Simulation summary

According to HSE, Pt₂FeNi₂Si₂ (C2/m) (up-up-down spin configuration) (remark: doubtful: the cells may be in different spin or electronic states, so their differences needn't come from the stated change) has a net magnetic moment of 0.20 μB/atom. According to HSE, Ba2Au3Pb4As (P-4m2) has a calculated band gap of 0.00 eV. According to HSE, HfPd₉Ga₂ (P4/mmm) (remark: without LO-TO splitting) has a highest zone-center phonon frequency of 212 cm-1. According to GGA-PBEsol, AgCu₄Sn (F4̄3m) has a lowest optical phonon at the zone centre (negative if imaginary) of 69.09 cm⁻¹. At the AM05 level, Ba₄Zn₂Al (R3̄m) shows a density of states within about 0.2 eV of the Fermi level of 0.940 states/eV per atom. According to PET-OMat-S (machine-learned potential), MgIn₄Sb₄S (R3m) has a lowest optical phonon at the zone centre (negative if imaginary) of 21.33 cm⁻¹. At the mBEEF level, Pb₄GeSe₃Te₂ (R3̄m) (remark: doubtful: it includes the strain energy of another functional's geometry) shows a formation energy of -0.36 eV/atom. According to GGA-PBEsol, Ti4Se3S (C2) has a formation energy of -1.33 eV/atom. According to rVV10, C28H32CdO9 (C2) (at 3 GPa) (remark: doubtful) has a hole mass (harmonic mean over directions) of 5.549 m_e. According to GGA-PBEsol, BaNbAs2 (P63/mmc) has a density of states within about 0.2 eV of the Fermi level of 0.591 states/eV per atom. At the MACE-MPA-0 (machine-learned potential) level, Co₂AuCu₂In (P3m1) (at 8 gigapascals) shows a volume of 13.5 Å³/atom. According to r²SCAN+rVV10, Ti₈Fe₆IrPt (I4/mmm) ((110) biaxial strain, ε_∥ = -3%, ε_⊥ = 0) has a density of states within about 0.4 eV of the Fermi level of 0.703 states/eV per atom.